Computed values

We ran AM05 on a (10-11) film of Ni3S2 (about 12 Å thick) and found that its average DOS within approximately ±0.2 eV of the Fermi level is 0.503 states/eV per atom.

When Ge<sub>2</sub>TeSe in Pm is calculated with PET-OMAD-S (machine-learned potential), the mean atomic volume is 24.7 A^3/atom.

We ran PBEsol+D3(BJ) on the (11-20) facet of wurtzite zinc(II) sulfide in P6<sub>3</sub>mc (5.7 Å slab) (remark: doubtful: it includes the strain energy of another functional's geometry) and found that its specific surface energy is 0.78 J/m^2.

When the (001) surface of IrCo in C2/m (4.3 Å film) is calculated with RPBE (remark: doubtful: it includes the strain energy of another functional's geometry), the specific surface energy is 2.86 J/m^2.